r²SCAN predicts that V<sub>3</sub>Pd<sub>2</sub> (I4/mmm) has a ρλ figure of merit along the worst transport axis of 32.9 ×10⁻¹⁶ Ω m². r²SCAN predicts that La2Ni3CuSb4 (P-4m2) has an electron occupation of the 5d subshell per lanthanum atom of 2.3, a centre of gravity of the occupied La 5d states with respect to the Fermi energy of -2.85 eV, an electron occupation of the 4f subshell per lanthanum atom of 0.2, a centre of gravity of the occupied La 4f states with respect to the Fermi energy of -1.71 eV, an electron occupation of the 3d subshell per nickel atom of 9.0 and a centre of gravity of the occupied Ni 3d states with respect to the Fermi energy of -1.95 eV. r²SCAN predicts that BaAu<sub>4</sub>Ga (C2/m) has an electron occupation of the 4p subshell per gallium atom of 2.5 and a centre of gravity of the occupied Ga 4p states with respect to the Fermi energy of -3.66 eV. r2SCAN+rVV10 predicts that W2SeS3 (Pm) has a hole density-of-states effective mass of 0.71 m₀, an effective density of states for holes at T = 300 K of 1.5e+19 cm^-3 and a VB1–VB2 splitting of 1.31 eV. r²SCAN predicts that Mg<sub>2</sub>Ir<sub>3</sub>Zn<sub>6</sub> (C2/m) has a hyperbolic spectral bandwidth Δ(ħω) of 0.00 eV and an absorptive part ε<sub>2</sub> of the interband dielectric function averaged from 800 to 2500 nm of 33. r²SCAN gives La<sub>5</sub>Pt<sub>3</sub>Cu<sub>2</sub>Al<sub>15</sub> (I4mm) a hyperbolic spectral bandwidth Δ(ħω) of 0.00 eV and an absorptive part ε<sub>2</sub> of the interband dielectric function averaged from 800 to 2500 nm of 37. r²SCAN predicts that Mo<sub>2</sub>BC (Cmcm) has a real permittivity ε′ at 633 nm of 1.6 and an imaginary part of the dielectric constant at a wavelength of 633 nm of 40. r²SCAN gives Ti2CrIr (Fm-3m) an elastic tensor component C<sub>11</sub> of 319 GPa, an elastic tensor component C<sub>12</sub> of 123 GPa and an elastic tensor component C<sub>44</sub> of 79.2 GPa. r²SCAN predicts that Ra<sub>3</sub>NpO<sub>6</sub> (C2/m) has a magnetic moment of 0.00 μ_B/atom. r²SCAN gives BaCoRhGe<sub>2</sub> (I-4m2) an average volume per atom of 20.6 Å³ per atom. r²SCAN gives wulfenite (PbMoO4) (I41/a) a ratio of bulk to shear moduli (K/G) of 2.89, a P-wave velocity V<sub>P</sub> of 4.03 km/s, a v<sub>t</sub> of 1.96 km/s, a Debye velocity of 2.21 km/s, a θ<sub>Debye</sub> of 267 K and a κ<sub>ph</sub>,min of 0.73 W m-1 K-1. As measured, it has a longitudinal speed of sound of 3630 m/s, a transverse speed of sound of 1.899 km/s (298 K, Hill average from single-crystal elastic constants, ultrasonic pulse) and a Debye temperature of 190 K (scheelite, from elastic constants). r2SCAN+U shifted to the HSE06 gap predicts that Na2Mn(CO3)2 (R-3) has a refractive index in the long-wavelength limit of 1.63, a clamped-ion dielectric permittivity ε(∞) of 2.65, a refractive index at 589 nm of 1.65, a double refraction at long wavelengths of 0.174, an optical anisotropy Δn (589 nm) of 0.185 and a constringence of 50. r2SCAN+rVV10 gives Rb<sub>2</sub>CeTe<sub>3</sub> (C2/m) an electric field gradient (EFG) V<sub>zz</sub> at cerium nuclei of -0.52 ×10²¹ V/m² and a Ce-site field-gradient asymmetry parameter of 0.85. r²SCAN predicts that MgMoRu<sub>2</sub> (Fm-3m) has a minimum Mg–Ru interatomic distance of 2.66 Å and a minimum Mo–Ru interatomic distance of 2.66 Å. r²SCAN gives HgB<sub>2</sub>C<sub>8</sub>N<sub>8</sub> (P-3m1) a non-SOC r2SCAN band gap of 5.05 eV. r²SCAN predicts that V<sub>6</sub>WSi (Pm-3) (remark: metallic, and in good metals electrons carry most of the heat) has a carrier thermal conductivity LσT at 300 K calculated with PBEsol of 11 W m-1 K-1, a ratio of bulk to shear moduli (K/G) of 2.50, a P-wave velocity V<sub>P</sub> of 6.35 km/s, a v<sub>t</sub> of 3.24 km/s, a Debye velocity of 3.63 km/s, a θ<sub>Debye</sub> of 455 K and a κ<sub>ph</sub>,min of 1.3 W m-1 K-1. r2SCAN+rVV10 gives KMn2Cr3Te8 (C2/m) a g(E<sub>F</sub>) of 0.38 per eV per atom. r²SCAN predicts that Rh<sub>2</sub>ZnAl (Fm-3m) has a ħω_p (intraband, unscreened) of 6.19 eV, a lowest plasmon energy ħω_pl of 19.88 eV, a −ε<sub>1</sub>/ε<sub>2</sub> at 633 nm of 0.06, a solar energy absorption of an opaque layer of 41 %, a visible transmittance T<sub>vis</sub> at a film thickness of 10 nm of 29 % and an absorptive part ε<sub>2</sub> of the interband dielectric function averaged from 800 to 2500 nm of 14. r²SCAN predicts that Y<sub>4</sub>Sn<sub>2</sub>Sb (I-42d) has a ⟨V<sub>Bader</sub>⟩(Y) of 18.2 Å³, a ⟨V<sub>Bader</sub>⟩(Sn) of 42.3 Å³ and a ⟨V<sub>Bader</sub>⟩(Sb) of 41.7 Å³. r2SCAN+U predicts that K2CrH2F8 (P21/c) has an E_above_hull of 0.0 meV atom⁻¹ and a mass per unit volume of 2.68 g/cc. r²SCAN gives BiCInY₄ (Cmcm) an electric field gradient (EFG) V<sub>zz</sub> at bismuth nuclei of -17.7 ×10²¹ V/m², a Bi-site field-gradient asymmetry parameter of 0.08, a magnitude of C<sub>Q</sub>(Bi) of 181 MHz and a highest zero-field quadrupole resonance frequency of the Bi nuclei of 30.1 MHz. r²SCAN gives LaCrPoO<sub>6</sub> (P-31c) a magnitude of the Cr spin magnetic moment with spin-orbit coupling of 2.15 μB. HSE06 gives Ag<sub>3</sub>TeSe<sub>3</sub>Br (R3m) a calculated smallest direct gap of 1.92 eV, a calculated band gap with SOC of 1.62 eV and a calculated E<sub>g</sub>^dir (with SOC) of 1.78 eV. r²SCAN gives Hf<sub>2</sub>Ti<sub>3</sub>Ga<sub>4</sub> (P2<sub>1</sub>/c) a shortest Ga–Ga bond length of 2.50 Å, a minimum Ti–Ga interatomic distance of 2.55 Å and a minimum Hf–Ga interatomic distance of 2.74 Å.